With LDA, we obtain for InAl2Sb3 [No. 156] a volume of 29.9 Å³ per atom.
With HSE06@PBE, we obtain for a neutral Si vacancy (V_Si) (site 3 of 6) in GeSi3 [No. 160] (32-atom simulation cell) (remark: doubtful: the cell, or its vacuum, may be too small for this result) a computed widest gap near the Fermi level of 0.536 eV and a computed gap between filled and empty levels of 0.536 eV.
Calculations on the B2NP (11-20) surface [No. 160] (5.8 Å slab) with HSEsol yield a computed band gap of 2.02 eV.
With LAK, we obtain for a neutral Ge vacancy (site 5 of 6) in SiGe [Cm] (36-atom cell, Ge-rich) (remark: doubtful: it includes the strain energy of another functional's geometry) a defect formation energy of 3.90 eV.
With rigid-ion Morse (force field), we obtain for the Mg3Zn2O5 (100) surface [No. 12] (4.4 Å slab) a surface energy of 2.89 J/m².
Calculations on neutral interstitial Pt (Pt_i) in Pt2Al3 [No. 164] (30-atom simulation cell) with LAK (remark: doubtful) yield a density of states within about 0.4 eV of the Fermi level of 0.176 states/eV per atom.
With GGA-PBEsol, we obtain for Ba2CaF6 [P-3m1] a mean electron mass of 0.50 electron masses.
With GGA-PBEsol, we obtain for the WP (10-10) surface [No. 186] (10.4 Å slab) a surface energy of -0.12 J/m².
Calculations on a nanosheet of TiSSe [No. 186] (1L) with GGA-PBE yield an electron affinity of 5.69 eV.
Calculations on a sheet of ZrSSe [P3m1] (1 layer) with r²SCAN (remark: doubtful) yield an electron affinity of 5.09 eV.
Calculations on the rock-salt HfC (110) surface [No. 225] (9.7 Å slab) with LDA (remark: doubtful) yield a density of states at the Fermi level of 0.336 states/eV per atom.
Calculations on In5GaN3As3 [No. 157] with MACE-MPA-0 (machine-learned potential) yield a shear modulus (Hill average) of 21.85 GPa, a Young's modulus (Hill average) of 59.61 GPa, an elastic constant C11 of 96.67 GPa, an elastic constant C12 of 55.99 GPa, an elastic constant C13 of 56.37 GPa and an elastic constant C33 of 134.4 GPa.
With GGA-PBEsol, we obtain for the TiNbC (11-20) surface [No. 156] (7.6 Å slab) a work function of 3.34 eV.
With PET-OMat-S (machine-learned potential), we obtain for HfTiSi2Ge2 [No. 3] a bulk modulus of 121 GPa.
Calculations on PdAg3 [No. 187] with GGA-PBEsol yield a lattice constant a of 2.815 Å, a lattice constant c of 9.359 Å, a density of 11.12 g/cm³, a mean distance to the nearest neighbour of 2.811 Å and a shortest distance between two atoms of 2.809 Å.
With GGA-PBE, we obtain for SrTiO3 [No. 99] a lattice constant a of 3.933 Å, a lattice constant c of 3.983 Å, a density of 4.946 g/cm³, a mean distance to the nearest neighbour of 2.078 Å and a mean distance from Sr to its 12 nearest neighbours of 2.794 Å. When SrTiO3 (cubic, Pm-3m) is measured, the density is 5.116 g/cm³ (single crystal, 293 K).
Calculations on S incorporated on the N sublattice (S_N) (next to 1 Si) in ZnSiN2 [No. 156] ((0001) biaxial strain ε∥ = +3.6% (ordered-cell indexing), 1 of 18 sublattice sites) with GGA-PBEsol yield a lattice constant a of 3.153 Å, a lattice constant c of 5.197 Å, a mean distance from the doped site to its nearest neighbour of 2.101 Å and a change in volume per atom of 1.380 %.
Calculations on the bcc In (111) surface (8.6 Å slab) with GGA-PBEsol yield a mean distance to the nearest neighbour of 3.159 Å, a distance between the film's outermost nuclei of 7.118 Å and a shortest distance between two atoms of 3.127 Å.
With GGA-PBEsol, we obtain for In incorporated on the Pb sublattice (In_Pb) (site 1 of 2) in Pb4SnSe5 [No. 12] (sublattice concentration 1/12) a lattice constant a of 7.428 Å, a lattice constant b of 4.266 Å, a lattice constant c of 17.63 Å, a mean distance from the doped site to its 6 nearest neighbours of 2.926 Å and a change in volume per atom of -0.939 %.
Calculations on a nanosheet of Sb4S3SeTe2 [No. 6] (1L) with PBE+D3(BJ) (remark: doubtful) yield an ionization potential of 5.17 eV.
With r²SCAN, we obtain for a neutral P vacancy (site 3 of 6) in GaAlP2 [Cm] (36-atom cell) a mean outward shift of the defect site's first shell of neighbours of -0.175 Å and a largest shift of a host atom of 0.223 Å.
With PET-MAD-S 1.6 (machine-learned potential), we obtain for PtCu2 [No. 12] a volume of 13.0 Å³ per atom.
Calculations on the Cd2ZnSTe2 (010) surface [No. 44] (4.3 Å slab) with LDA yield a computed smallest direct gap of 1.187 eV.
Calculations on the ζ-Fe2N-type W2C (001) surface (10.4 Å slab) with GGA-PBEsol yield a surface energy of 3.77 J/m².